DFT results

Q: What does mTASK give for RbScTe2 (P6_3/mmc)?
A: The calculated band gap is 1.9 eV.

Q: What does HSE06+D3 give for tetragonal CHN (at 2 GPa) (remark: doubtful)?
A: The hole eff. mass (directional harmonic avg.) is 2.226 m₀.

Q: What does LDA give for Ag2SrCaMg2Si2N6 (C2)?
A: The calculated band gap is 1.3 eV.

Task: estimate the MACE-MPA-0 (machine-learned potential) result for V4FeZn (P4/mmm).
Answer: bulk modulus 184 GPa